crystal & symmetry & system & theory & remark & result \\
\hline
Mg3Pt2Sn2 & R-3m, No. 166 & - & optPBE-vdW & - & electronic density of states near the Fermi level (within about 0.2 eV) 0.293 states/eV per atom \\
Mg6Pt2Ag & P-3m1 & - & LDA & - & electronic density of states near the Fermi level (within about 0.2 eV) 0.356 states/eV per atom \\
WCo3 & P4/mmm, No. 123 & - & PBEsol & doubtful & electronic density of states near the Fermi level (within about 0.2 eV) 0.991 states/eV per atom \\
Y2Pd3ZnSi4 & P-4m2, No. 115 & - & r2SCAN & - & electronic density of states near the Fermi level (within about 0.2 eV) 0.286 states/eV per atom \\
Ag8Al & C2/m, No. 12 & - & TM & doubtful & electronic density of states near the Fermi level (within about 0.2 eV) 0.247 states/eV per atom \\
Mg3Pt3Ga2 & Immm, No. 71 & - & HSE06 & - & electronic density of states near the Fermi level (within about 0.2 eV) 0.233 states/eV per atom \\
ZnAu2Ga & P63/mmc, No. 194 & at a pressure of 10 GPa & r2SCAN & - & electronic density of states near the Fermi level (within about 0.2 eV) 0.172 states/eV per atom \\
HfZrIr2Co2Cd2 & P-4m2, No. 115 & - & PBEsol+SOC & - & electronic density of states near the Fermi level (within about 0.2 eV) 0.387 states/eV per atom \\
beta-ditantalum nitride & - & -1.5% equibiaxial strain in (0001) & rSCAN & - & electronic density of states near the Fermi level (within about 0.2 eV) 0.327 states/eV per atom \\
rock-salt indium phosphide & Fm-3m, No. 225 & - & rev-vdW-DF2 & - & electronic density of states near the Fermi level (within about 0.2 eV) 0.563 states/eV per atom; Fermi velocity averaged over the Fermi surface 7.285 10⁵ m/s \\
NiPdSn2 & P21/m, No. 11 & - & PBEsol & - & electronic density of states near the Fermi level (within about 0.2 eV) 0.424 states/eV per atom \\
Y3IrAl3SnGe & P-6, No. 174 & uniaxial [11-20] strain of +1.5%, laterally clamped & HSE06 & - & electronic density of states near the Fermi level (within about 0.2 eV) 0.208 states/eV per atom; energy relative to the unstrained structure 2.169 meV atom⁻¹; σ (uniaxial, tension positive) 2.216 GPa \\
Ta5Pt & C2/m & - & PBEsol & - & electronic density of states near the Fermi level (within about 0.2 eV) 0.660 states/eV per atom \\
GaPbBi2 & Fm-3m, No. 225 & - & r2SCAN & doubtful & electronic density of states near the Fermi level (within about 0.2 eV) 0.649 states/eV per atom; Fermi velocity averaged over the Fermi surface 9.569 10⁵ m/s \\
Zr2Ge & P4/nmm, No. 129 & - & HSE06 & - & electronic density of states near the Fermi level (within about 0.2 eV) 0.510 states/eV per atom \\
Sr2ScPt4Ga3 & P-4m2, No. 115 & - & LDA & - & electronic density of states near the Fermi level (within about 0.2 eV) 0.473 states/eV per atom \\
HfFe4Al & F-43m, No. 216 & tetrahedral spin order & PBEsol & doubtful & electronic density of states near the Fermi level (within about 0.2 eV) 1.272 states/eV per atom \\
Ti4InN2S & P-6m2, No. 187 & +2.4% equibiaxial strain in (11-20) & r2SCAN & - & electronic density of states near the Fermi level (within about 0.2 eV) 0.542 states/eV per atom; energy relative to the unstrained structure 15.63 meV atom⁻¹; mean in-plane stress (negative in compression) 7.530 GPa \\
NbRu4Al3 & Cmmm, No. 65 & (100) in-plane biaxial strain of +1.6%, no out-of-plane cell relaxation & HISS & - & electronic density of states near the Fermi level (within about 0.2 eV) 0.221 states/eV per atom \\
Tl2RuCl2Br4 & C2/m, No. 12 & -1.5% equibiaxial strain in (010) & SOGGA & - & electronic density of states near the Fermi level (within about 0.2 eV) 0.531 states/eV per atom; spin polarization near the Fermi level -81.06 %; maximum atom-resolved spin moment 1.252 μB; energy relative to the unstrained structure 1.277 meV atom⁻¹; mean in-plane stress (negative in compression) -0.468 GPa \\
TaIr3Ga2 & P4/mmm, No. 123 & at a pressure of 5 GPa & LDA & - & electronic density of states near the Fermi level (within about 0.2 eV) 0.269 states/eV per atom \\
TiRu7 & Fm-3m, No. 225 & - & r2SCAN & - & electronic density of states near the Fermi level (within about 0.2 eV) 1.057 states/eV per atom \\
IrCo4Ni2 & R3m & -1% biaxial strain in the (0001) plane & BEEF-vdW & - & electronic density of states near the Fermi level (within about 0.2 eV) 1.149 states/eV per atom; spin polarization near the Fermi level -51.00 %; maximum atom-resolved spin moment 1.724 μB \\
Ta5WMn4 & P4/mmm, No. 123 & at a pressure of 12 GPa & r2SCAN & - & electronic density of states near the Fermi level (within about 0.2 eV) 0.464 states/eV per atom \\